Y₂Pd₄CuGa₃ (P-4m2, #115)
functional: r²SCAN
shear modulus of elasticity: 25.0 GPa
Young's modulus E: 70.2 GPa
Poisson coefficient: 0.40
volumetric mass density: 8.12 g/cm^3
modulus of hydrostatic compression: 120 GPa
universal anisotropy factor AU: 1.8

Rb₃Pa₂S₅Br₂ (I4/mmm, #139)
functional: HSE06
calculated Eg: 0.00 eV

Ba₂MgPt₂ (Immm, #71)
functional: r²SCAN
average Bader charge of Ba: 1.14 e
average Bader charge of Mg: 1.29 e
average Bader charge of Pt: -1.78 e

EuPtGe (P2₁3, #198)
functional: r²SCAN+U
average spin moment per Eu atom including induced moments: 7.03 μB

V5W4Fe (P4/mmm)
functional: r²SCAN
volume-specific absorption cross-section σ_abs/V of a small sphere in H₂O (400–700 nm): 11 μm²/μm³
volume-specific absorption cross-section σ_abs/V of a small sphere in H₂O (700–1350 nm): 4.0 μm²/μm³

Cs₂Ba₂(CO₃)₃ (I2₁3, #199)
functional: r²SCAN
principal EFG component Vzz at the Cs site: -2.71 ×10²¹ V/m²
Cs quadrupolar asymmetry parameter ηQ: 0.00
size of the Cs NMR quadrupolar coupling CQ: 0.224 MHz
Cs NQR frequency ν_NQR (highest line): 0.048 MHz
principal EFG component Vzz at the Ba site: 9.66 ×10²¹ V/m²
Ba quadrupolar asymmetry parameter ηQ: 0.00

C9H11IO3 (P-1)
functional: r²SCAN
r2SCAN band gap without spin-orbit coupling: 4.13 eV

Ra₃MnSn₂O₉ (P-3m1, #164)
functional: r²SCAN+U
per-atom electron population of the occupied O(2p) states: 5.2
occupied O 2p band centre relative to the VBM: -1.72 eV

Pd₉Ga₂Bi (P4/mmm, #123)
functional: r²SCAN
principal EFG component Vzz at the Ga site: -0.17 ×10²¹ V/m²
Ga quadrupolar asymmetry parameter ηQ: 0.00
size of the Ga NMR quadrupolar coupling CQ: 0.714 MHz
Ga NQR frequency ν_NQR (highest line): 0.357 MHz
principal EFG component Vzz at the Bi site: 8.78 ×10²¹ V/m²
Bi quadrupolar asymmetry parameter ηQ: 0.00

MoPd₄Pt₄ (I4/mmm, #139)
functional: r²SCAN
volume per atom: 15.0 Å3/atom

SrPtSi (P2₁3, #198)
functional: r²SCAN
per-atom electron population of the occupied Pt(5d) states: 9.1
mean energy of the filled platinum 5d states measured from the Fermi level: -3.89 eV
per-atom electron population of the occupied Si(3p) states: 3.3
mean energy of the filled silicon 3p states measured from the Fermi level: -3.07 eV

C₁₇H₁₃FO₄S (P-1, #2)
functional: r²SCAN+rVV10 shifted to the HSE06 gap
calculated absorption onset relative to the band gap: 0.10 eV
optical absorption edge at 10 μm⁻¹ (direct transitions only): 3.18 eV
α_dir(589 nm): 0.00 per μm
theoretical maximum power conversion efficiency of a 0.5 μm thick solar cell from direct absorption: 4.7 %

FeIr₂ (Cm, #8)
functional: r²SCAN
elastic modulus c46: 30.8 GPa

Sr₃Ag₄Ga₄ (Immm, #71)
functional: r²SCAN
NN Ga–Ga separation: 2.54 Å
closest Ag–Ga contact distance: 2.60 Å
closest Sr–Ag contact distance: 3.39 Å
closest Sr–Ga contact distance: 3.43 Å

Co₂GaGe (P4/mmm, #123)
functional: r²SCAN
ħω_p (intraband, unscreened): 5.75 eV
lowest volume plasmon energy Ep: 20.16 eV
solar absorptivity of the opaque material: 46 %
T_lum (film thickness 10 nm): 25 %
bandwidth of hyperbolic dispersion: 0.00 eV
average imaginary part of the interband relative permittivity (800–2500 nm): 13

Cs₃La₃ZrSe₈ (R-3m, #166)
functional: r²SCAN with spin–orbit coupling
spin-splitting energy ΔE (VB): 0.00 meV
α (VB spin splitting): 0.00 eV Å
conduction-band spin splitting Δc: 0.00 meV
spin-splitting coefficient α for conduction electrons: 0.00 eV Å

K₃In₃OsO₈ (R-3m, #166)
functional: r²SCAN
net spin moment: 0.00 μ_B/atom

Mn₅Ga₂B₂ (Cmce, #64)
functional: r²SCAN
NN B–B separation: 1.81 Å
closest Mn–B contact distance: 2.17 Å
closest Mn–Ga contact distance: 2.58 Å

In₂SiF₆ (P-3m1, #164)
functional: r²SCAN
principal EFG component Vzz at the In site: 1.85 ×10²¹ V/m²
In quadrupolar asymmetry parameter ηQ: 0.00
size of the In NMR quadrupolar coupling CQ: 34.5 MHz
In NQR frequency ν_NQR (highest line): 5.75 MHz
principal EFG component Vzz at the Si site: 0.196 ×10²¹ V/m²
Si quadrupolar asymmetry parameter ηQ: 0.00

Ca₃Zn₈Al₃ (Immm, #71)
functional: r²SCAN
volume-specific absorption cross-section σ_abs/V of a small sphere in H₂O (400–700 nm): 13 μm²/μm³
volume-specific absorption cross-section σ_abs/V of a small sphere in H₂O (700–1350 nm): 3.5 μm²/μm³

CaV₂TeO₈ (C2/m, #12)
functional: HSE06
calculated direct band gap: 2.94 eV
calculated band gap including spin-orbit coupling: 2.60 eV
calculated minimum direct band gap with spin-orbit coupling: 2.88 eV

YbFeGe (C2/m, #12)
functional: r²SCAN
⟨V_Bader⟩(Yb): 17.2 Å3
⟨V_Bader⟩(Fe): 18.3 Å3
⟨V_Bader⟩(Ge): 23.0 Å3

SnAsSe3 (P63mc)
functional: r²SCAN+rVV10
per-atom electron population of the occupied Sn(5s) states: 1.6
mean energy of the filled tin 5s states measured from the Fermi level: -6.77 eV
per-atom electron population of the occupied Sn(5p) states: 2.0
per-atom electron population of the occupied As(4s) states: 1.9
mean energy of the filled arsenic 4s states measured from the Fermi level: -10.71 eV
per-atom electron population of the occupied As(4p) states: 2.7

Mg7In5 (C2/m)
functional: r²SCAN
reflectance at 450 nm: 88 %
reflectance at 550 nm: 88 %
reflectance at 633 nm: 87 %
reflectance at 650 nm: 87 %

CsAgFe₂I₈ (P-3, #147)
functional: r²SCAN+U+rVV10
maximum local spin magnetic moment μ_spin within a sphere: 3.80 μB

AcHAt2 (R3m)
functional: r²SCAN+rVV10
principal EFG component Vzz at the Ac site: 13.0 ×10²¹ V/m²
Ac quadrupolar asymmetry parameter ηQ: 0.00
principal EFG component Vzz at the H site: -0.31 ×10²¹ V/m²
H quadrupolar asymmetry parameter ηQ: 0.00
size of the H NMR quadrupolar coupling CQ: 0.021 MHz
H NQR frequency ν_NQR (highest line): 0.016 MHz

SrCaGa₂Sn₂ (P6₃/mmc, #194)
functional: r²SCAN
ħω_p: 2.43 eV
square root of the mean-square Fermi velocity: 4.94 ×10⁵ m/s
electrical resistivity times electron MFP: 44.9 ×10⁻¹⁶ Ω m²
ħω_p,min: 1.93 eV
maximum plasma energy ħω_p: 3.21 eV
electrical resistivity times electron mean free path (ρ·λ) for transport along the best axis: 27.6 ×10⁻¹⁶ Ω m²

BaAgPuSe₃ (Cmcm, #63)
functional: r²SCAN+rVV10
net spin moment: 0.83 μ_B/atom

KNa2CeBr6 (R3)
functional: r²SCAN+U
μ_0M_s: 0.034 T

V (Fd-3m, #227)
functional: r²SCAN
ħω_p: 3.00 eV
square root of the mean-square Fermi velocity: 1.61 ×10⁵ m/s
electrical resistivity times electron MFP: 12.0 ×10⁻¹⁶ Ω m²
observed: V (Im-3m): plasma energy = 5.2 eV

Rb₃SmCl₆ (P2₁/c, #14)
functional: r²SCAN+rVV10
energy separation between the two highest valence bands: 0.00 eV

LiAgPuBr₆ (P-31c, #163)
functional: r²SCAN+U
closest Li–Br contact distance: 2.76 Å
closest Pu–Br contact distance: 2.77 Å
closest Ag–Br contact distance: 2.88 Å